Formula & System & Functional & Remark & Cation ⟨q_Bader⟩ in cation layer 1 [e] & Cation ⟨q_Bader⟩ in cation layer 2 [e] & Cation ⟨q_Bader⟩ in cation layer 3 [e] & Cation ⟨q_Bader⟩ in cation layer 4 [e] & Cation ⟨q_Bader⟩ in cation layer 5 [e] & Cation ⟨q_Bader⟩ in cation layer 6 [e] \\
\hline
a shorted capacitor of wurtzite Al0.86B0.14N (0001) between WSi2(110) electrodes & 8 cation planes thick, ordered alloy with zigzag chains of the rarer cation, tetragonal WSi2 strained to fit the film, single domain, planes counted from the interface that the polarization points away from & r2SCAN+rVV10 & not checked against measurements; an interface reacted & 2.37 & 2.37 & 2.36 & 2.36 & 2.36 & 2.36 \\
short-circuited TaC(111)/Pca2_1-Hf0.5Zr0.5O2(001)/TaC(111) heterostructure with each electrode terminated by its Ta plane & 8 cation planes thick, ordered alloy, rock-salt TaC strained to fit the film, abrupt single-domain model, polarization counted from cubic fluorite, polarized from bottom to top, with one O moved from the film's outermost layer into the electrode at the bottom interface, one per 79 Å², neutral cell, planes counted from the interface that the polarization points away from & r2SCAN+rVV10 & not checked against measurements & 2.29 & 2.66 & 2.67 & 2.67 & 2.67 & 2.67 \\
short-circuited W(110)/Pca2_1-Hf0.5Zr0.5O2(001)/W(110) heterostructure & 8 cation planes thick, ordered alloy, bcc W strained to fit the film, abrupt single-domain model, polarization counted from cubic fluorite, with Sc in place of all the outermost cations and 1/2 O removed for each outermost cation at its top interface, polarized toward the top interface, planes counted from the interface that the polarization points away from & r2SCAN+rVV10 & not checked against measurements; the film became distorted at an interface & 2.42 & 2.67 & 2.67 & 2.67 & 2.67 & 2.67 \\
short-circuited Cu/PbZr0.5Ti0.5O3/Cu heterostructure (tetragonal P4mm film, all layers (001)-oriented) & 16 cation planes thick, ending in (Zr,Ti)O2 below and PbO above, ordered alloy, fcc Cu strained to fit the film, single domain, polarized away from the top interface, planes counted from the interface that the polarization points away from & r2SCAN+rVV10 & not checked against measurements; an interface reacted & 1.28 & 2.44 & 1.40 & 2.47 & 1.40 & 2.46 \\
a shorted capacitor of tetragonal (P4mm) BaTiO3 (001) between Al(001) electrodes & 17 cation planes thick, ending in BaO, fcc Al strained to fit the film, started as one domain, polarity named as it started, planes counted from the interface that the polarization points away from & r2SCAN+rVV10 & not checked against measurements; the film split into two opposed domains, so its polarization and field are only means; an electrode reconstructed & 1.48 & 2.22 & 1.56 & 2.26 & 1.56 & 2.27 \\
short-circuited Ru(0001)/Pca2_1-Hf0.5Zr0.5O2(111)/Ru(0001) heterostructure & 6 cation planes thick, ordered alloy, hcp Ru strained to fit the film, abrupt single-domain model, polarization counted from cubic fluorite, with Zr in place of all the outermost cations at its top interface, polarized toward the top interface, planes counted from the interface that the polarization points away from & r2SCAN+rVV10 & not checked against measurements & 2.57 & 2.67 & 2.67 & 2.67 & 2.67 & 2.52 \\
short-circuited TiB2(0001)/Pca2_1-HfO2(001)/TiB2(0001) heterostructure with each electrode terminated by its Ti plane & 8 cation planes thick, AlB2-type TiB2 strained to fit the film, abrupt single-domain model, polarization counted from cubic fluorite, planes counted from the interface that the polarization points away from & r2SCAN+rVV10 & not checked against measurements & 2.20 & 2.65 & 2.66 & 2.66 & 2.66 & 2.65 \\
short-circuited TiN(111)/Pca2_1-ZrO2(001)/TiN(111) heterostructure with each electrode terminated by its Ti plane & 8 cation planes thick, rock-salt TiN strained to fit the film, abrupt single-domain model, polarization counted from cubic fluorite, with 1/2 H added for each outermost cation at its top interface, polarized away from the top interface, planes counted from the interface that the polarization points away from & r2SCAN+rVV10 & not checked against measurements & 2.33 & 2.67 & 2.68 & 2.68 & 2.68 & 2.67 \\